First-principles data

With r²SCAN+U, we obtain for monoclinic Sr2CeTaO6 [P2_1/c, No. 14] a nearest-neighbour bond length d(Ta–O) of 2.00 Å, a nearest-neighbour bond length d(Ce–O) of 2.35 Å and a nearest-neighbour bond length d(Sr–O) of 2.50 Å.

With r²SCAN, we obtain for hexagonal Mg3Au [P6_3cm, No. 185] a calculated band-gap energy of 0.00 eV.

Calculations on triclinic C22H22N6O4 [P-1, No. 2] with r²SCAN+rVV10 shifted to the HSE06 gap yield an index of refraction at 589 nm along a principal axis tilted 43° from a of 1.71, a refractive index at 589 nm at 32° to the c axis of 1.77 and a principal refractive index at 589 nm (39° from b) of 1.96.

Calculations on Sr3Au2Al9 [Immm] with r²SCAN yield an intensity reflection coefficient at 450 nm of 59 %, an intensity reflection coefficient at 550 nm of 58 %, an intensity reflection coefficient at 633 nm of 59 % and an intensity reflection coefficient at 650 nm of 59 %.

Calculations on cubic CaAu3Ga [Pa-3, No. 205] with r²SCAN yield an electronic density of states at the Fermi level N(E_F) of 0.32 per eV per atom.

With r²SCAN, we obtain for HfNiPtGa [F-43m] a Re ε_r at 633 nm wavelength of 5.8 and an imaginary relative permittivity (2nk) at 633 nm of 12.

With r²SCAN+rVV10, we obtain for monoclinic CrCl2F4 [C2/m, No. 12] an ω_p of 2.09 eV, an rms Fermi velocity ⟨v_F²⟩^(1/2) of 2.37 ×10⁵ m/s, a ρλ of 40.5 ×10⁻¹⁶ Ω m², a lowest plasma frequency ω_p of 0.11 eV, a maximum plasma frequency of 3.52 eV and a product of bulk resistivity and mean free path (ρ_0λ) along the optimal axis of 16.8 ×10⁻¹⁶ Ω m².

With r²SCAN, we obtain for orthorhombic SrMgIn [Pnma, No. 62] a L* value of 81, an a* (CIELAB colour) of 3, a CIE b* of 4 and a chroma (C*_ab) of 5.

With r²SCAN, we obtain for monoclinic NiCu2Al2 [C2/c, No. 15] a 3d-projected local density of states at the Fermi level per eV per nickel atom of 0.42, a 3d-projected local density of states at the Fermi level per eV per copper atom of 0.096 and a 3p-projected local density of states at the Fermi level per eV per aluminum atom of 0.32.

Calculations on monoclinic Y6BiSb5 [C2/m, No. 12] with r²SCAN+rVV10 yield a ρλ along the worst axis of 74.1 ×10⁻¹⁶ Ω m².

With r²SCAN+U, we obtain for monoclinic NaNi(SO4)F [C2/c, No. 15] a logarithmic volume derivative of the magnetic moment of 0.00 and an incompressibility K of 73.2 GPa.

Calculations on rhombohedral ScTi2Cu6 [R-3m, No. 166] with r²SCAN yield a mean Sc Bader volume of 10.4 Å3, a mean Ti Bader volume of 11.0 Å3 and a mean Cu Bader volume of 15.1 Å3.